DFT results

detailed balance with unit sticking on rev-vdW-DF2 run on surface-bound CH3F on IrSi (011) in the b < a < c axis setting, Si-terminated (remark: this method missed its lab check on binding energies) finished: log10 of the desorption rate constant in s⁻¹ (200 °C) = 11.6, log10 of the desorption rate constant in s⁻¹ (300 °C) = 12.0, log10 of the desorption rate constant in s⁻¹ (400 °C) = 12.3
ωB97X-D3(BJ) run on gaseous MoCl2⁻, sextet, anion of: molybdenum dichloride finished: Hirshfeld charge on the Mo atom = 0.01 e, Hirshfeld charge on each Cl atom = -0.51 e, Hirshfeld spin population on the Mo atom = 4.70, Hirshfeld spin population on each Cl atom = 0.15
HSE06 hybrid DFT run on Co on Se's site in free-standing monolayer 2H-WSe2 (remark: such sites, shapes and spins missed their lab check) finished: net spin moment (charge +1) = 2 μB, distance from the Co atom to its nearest neighbour, W (charge +1) = 2.63 Å, Bader charge of the Co atom (charge +1) = 0.26 e, distance from the Co atom to its nearest neighbour, W (charge 0) = 2.54 Å, Bader charge of the Co atom (charge 0) = 0.19 e, net spin moment (charge -1) = 2 μB
r2SCAN meta-GGA run on amorphous InGaZnO4, In atom (with a share of the trapped electrons; neighbours O at 2.06, 2.22, 2.28 and 2.31 Å; nearest metal Ga at 2.62 Å; 1.58 Å from the defect) at an O vacancy (charge 0; the missing O was bonded to 2 In and 2 Ga; nearest metals In at 1.6 Å, Ga at 2.0 Å, Ga at 2.4 Å, In at 2.6 Å and Zn at 2.9 Å) (remark: such values missed their lab check, which had only other elements; a learned potential made the glass) finished: quadrupole coupling C_Q of ¹¹⁵In = -341 MHz, field-gradient asymmetry η = 0.25
ωB97M-V//ωB97X-D3(BJ) run on gas-phase ion-pair formation e⁻ + ZnEt(NHMe) → Zn(NHMe)⁻ + C2H5⁺ + e⁻ (remark: not checked against measurements) finished: thermochemical threshold energy at 0 K = 9.71 eV
optB88-vdW//rev-vdW-DF2 run on SiH3SiH2 on Cl-precovered Rh(111) (4.0 Cl/nm²), lateral cell area: 1.01 nm² (remark: the same calculation in rev-vdW-DF2 missed its lab check on clean surfaces; a bond is so stretched that an adsorbate may be little more than its pieces; an adsorbed state may be short-lived) finished: formation energy (against SiH4(g) and H2(g)) = -3.09 eV
HSE06 ΔSCF on r²SCAN+rVV10 geometries run on α-cristobalite SiO2(101) with 4.9 Q³ silanols/nm², C atom (in C3H8AlO2; bonded to 3 H and C; one of 2 alike) of the adsorbed product of the step O-AlMe(OiPr)* + H2O → O-Al(OH)(OiPr)* + CH4 (earlier: AlMe2(OiPr) monomer binds at O-H and loses Me as CH4), coverage = 0.61/nm2 (remark: not checked against measurements; the product may have lower forms) finished: core-level C 1s binding-energy shift (relative to C bonded to 3 H and C in gaseous AlMe2(OiPr)) = -0.22 eV
PBE0-D3(BJ)//ωB97X-D3(BJ) run on gas-phase ion-pair formation e⁻ + PtMe3(OH) → PtMe2(OH)⁻ + CH3⁺ + e⁻ (remark: not checked against measurements) finished: thermochemical threshold energy at 0 K = 9.93 eV
HSE06 ΔSCF on r²SCAN+rVV10 geometries run on bare α-Al2O3 (0001) substrate, F atom (in C2H6FSi; bonded to Si, and to Al of the surface) of reacted SiMe3F (split into C2H6FSi (on Al and O) and CH3 (on Al)), coverage = 0.73/nm2 (remark: not checked against measurements; other products may be lower) finished: core-level F 1s binding-energy shift (relative to F bonded to Si in gaseous SiMe3F) = 0.89 eV
r²SCAN+rVV10//rev-vdW-DF2 run on the reaction Ru(CH2CHCHCH2)(PhEt)* → Ru(CH2CHCHCH2)* + PhEt* on Ru(0001) precovered with 0.6 PhEt per nm², 1.59 nm² cell, PhEt: ethylbenzene (remark: the same calculation in rev-vdW-DF2 missed its lab check on clean surfaces' barriers) finished: activation barrier from the adsorbed reactant = 0.23 eV, energy of the transition state relative to the gas-phase reactant = -3.04 eV
r²SCAN+rVV10 run on B2H6 on Si(111) terminated by one CH3 group per surface Si atom, adsorbed as the whole molecule, 0.87 per square nanometre finished: net Bader charge on the adsorbate = -0.01 e, vacuum level shift on adsorption = 0.01 eV
HSE06+rVV10 on r²SCAN+rVV10 geometries run on single Pd atom on freestanding 1T-HfS2 monolayer with two S vacancies at nearest sites on opposite faces, adatom binding site, substrate supercell of 46 atoms finished: highest filled level relative to the vacuum (on the atom's side) = -5.00 eV, lowest empty level relative to the vacuum (on the atom's side) = -4.69 eV
ωB97X-D3(BJ) run on gaseous WF6(PMe3), name: hexafluoro(trimethylphosphine)tungsten finished: largest F-W-P angle = 144 degrees
a collision-limit estimate on CCSD(T)//PBE0-D3(BJ) run on gas-phase reaction VCl3(NEt2) → VCl3 + NEt2 (remark: not checked against measurements; the program warned about an electronic state) finished: log10 of an upper bound on the high-pressure rate constant in s⁻¹ (200 °C) = -15.0, log10 of an upper bound on the high-pressure rate constant in s⁻¹ (300 °C) = -9.0, log10 of an upper bound on the high-pressure rate constant in s⁻¹ (400 °C) = -4.8
r²SCAN+rVV10 run on Si0.5Ge0.5(001)-(2×1) at the Si in-plane lattice parameter (ε = −2.0%), otherwise clean, reaction H* + H* → H2(g) (recombinative desorption) at neighbouring atoms of two dimers in one row (Si-H and Si-H), lateral cell area of 2.36 nm² (remark: one random arrangement of the alloy) finished: zero-point correction to the activation barrier = -0.13 eV, zero-point correction to the reaction energy (to the separated products) = -0.16 eV
HSE06//r²SCAN+rVV10 run on initially bare amorphous HfO2 surface at an adsorbed HF coverage of 7.5 nm⁻², A = 1.20 nm² per surface cell (remark: a rebuilt layer, which a real surface needn't reach; one patch of a glass that a learned potential made) finished: shift of the vacuum level from the unmodified surface (against the potential deep in the slab) = 0.46 eV
r²SCAN+rVV10//rev-vdW-DF2 run on surface decomposition of SiH2N(CH3)2* to SiHN(CH3)2* + H* on the Si termination of Mo3Si(110) (remark: the same calculation in rev-vdW-DF2 missed its lab check; the top lies below the separated reactants or products) finished: activation barrier from the adsorbed reactant = 0.31 eV
r²SCAN+rVV10 run on (010)-oriented NiSi (Pnma axes, b shortest) with 0.9 bromine atoms per square nanometer adsorbed on its previously bare surface, A = 1.13 nm² per surface cell (remark: from a provisional projection; the starting surface has a lower form) finished: mean Br-Si ICOHP (added Br bonded to 1 Si) = -5.80 eV, mean Br-Si bond order ICOBI (added Br bonded to 1 Si) = 0.83
LAK on r²SCAN geometries run on a-In–Ga–Zn–O with cation ratio In:Ga:Zn = 5:1:6, O atom (bonded to 3 In; 2.93 Å from the defect) at interstitial H (charge -1; as H on metal; nearest metals In at 1.9 Å, Zn at 1.9 Å, Zn at 3.0 Å, In at 3.1 Å and In at 3.3 Å) (remark: such values missed their lab check; a learned potential made the glass; usually not the lowest form at this charge) finished: quadrupole coupling C_Q of ¹⁷O = 1.87 MHz
r²SCAN with semicore states run on amorphous In-Zn oxide (In:Zn = 5:1), O atom (bonded to 4 In at 2.15 to 2.26 Å), defect-free, quenched sample 2 (remark: such values missed their lab check; a learned potential made the glass; the sign means little, as η is near 1) finished: quadrupole coupling C_Q of ¹⁷O = -1.75 MHz
r²SCAN+rVV10 run on zb-Al0.67Sc0.33N:Lu with Lu on 12.5% of cation sites, fully relaxed Al26Sc16Lu6N48 supercell, one special quasi-random structure finished: volume per cation site = 24.65 Å³
TASK run on RhNb in Pmma, No. 51 (remark: not checked against measurements; the lattice has imaginary phonons at 295 K in one or more functionals) finished: ballistic conductance per area (across the (111) plane) = 1.03 ×10¹⁵ S/m², ballistic conductance per area (mean over all planes) = 0.923 ×10¹⁵ S/m²
PBEsol (partly with r²SCAN force constants) + T-matrix and Boltzmann transport run on GaP (gallium(III) phosphide), substitutional aluminum impurity at the gallium site, charge state q = 0 (remark: the same calculation in r2SCAN missed its lab check) finished: lattice thermal conductivity at 300 K (1e17 defects/cm³) = 96.9 W/(m K), lattice thermal conductivity at 300 K (1e18 defects/cm³) = 96.5 W/(m K), lattice thermal conductivity at 300 K (1e19 defects/cm³) = 92.8 W/(m K), lattice thermal conductivity at 300 K (1e20 defects/cm³) = 70.9 W/(m K), lattice thermal conductivity at 300 K (1e21 defects/cm³) = 32.4 W/(m K)
r²SCAN+rVV10 run on Mo(110) with 0.9 O per nm² on its terrace, etch step *Mo + *O → MoO(g) (the Mo is an adatom, and takes O from the terrace), 1.12 nm² cell (remark: not checked against measurements; a higher saddle may lie on the way; the open-shell product is less sure) finished: overall barrier (largest rise from any state to a later one, desorption included) = 6.62 eV
a collision-limit estimate on ωB97M(2)//PBE0-D3(BJ) with Lindemann falloff run on gas-phase reaction Sc(acac)3 → Sc(CH3C(O)CHCO)(acac)2 + CH3, acac: acetylacetonate (remark: not checked against measurements) finished: log10 of an upper bound on the rate constant in s⁻¹ (300 °C, in 100 Pa of N2) = -15.9
ωB97M-V without VV10//ωB97X-D3(BJ) run on gaseous Ga(NH2)2, name: diamidogallium (remark: not checked against measurements) finished: mean static electronic polarizability = 8.22 Å³
PBE0-D3(BJ)//ωB97X-D3(BJ) run on gas-phase HfF4(NH3) fragmentation yielding HfF4 and NH3 (remark: not checked against measurements) finished: bond dissociation energy at 0 K = 0.98 eV
DFT (PBEsol) run on CoSi (cobalt monosilicide) in P213, No. 198, random distribution of interstitial nitrogen, 6.2 for every 100 atomic sites of the perfect crystal (remark: run without spin, though such a defect may be magnetic) finished: density of states at the Fermi level = 0.33 states/(eV atom)
r²SCAN+rVV10 run on wz-CoO(0001) with 5.7 bridging OH nm⁻², as a model of the native oxide on cobalt, reaction [C6H6N]* + Ru(EtCp)2 → EtCp* + [C6H6N]Ru(EtCp) (Ru(EtCp)2 = bis(ethylcyclopentadienyl)ruthenium) at a full inhibitor layer of aniline (bound by aniline + OH* → C6H6N* + H2O; 3.6 per nm²), less one molecule per cell,, slab cell with a surface area of 1.40 nm² (remark: not checked against measurements) finished: reaction energy (from the separated reactants to the separated products) = 3.15 eV
r²SCAN + a Boltzmann size-effect model run on γ′-AlCu3, (100)-oriented top face, current lying in the (100) plane and normal to [001], single-crystalline, specularity p = 0, a axis shorter than b (remark: not checked against measurements; its bulk resistivity comes from a calculation that missed its lab check) finished: square-wire resistivity at 295 K (5 nm wide) = 20.9 μΩ cm, square-wire resistivity at 295 K (10 nm wide) = 13.3 μΩ cm, square-wire resistivity at 295 K (20 nm wide) = 9.28 μΩ cm
ωB97M-V//ωB97X-D3(BJ) run on the gas-phase dissociative electron attachment e⁻ + MeNH2 → CH2NH2 + H⁻, parent molecule: methylamine (remark: not checked against measurements) finished: thermochemical threshold energy at 0 K = 3.13 eV
optB88-vdW//rev-vdW-DF2 run on SiFI2* → SiI2* + F* on Ru/Si-terminated RuSi(110) with the CsCl structure (remark: the same calculation in rev-vdW-DF2 missed its lab check) finished: activation barrier from the adsorbed reactant = 1.23 eV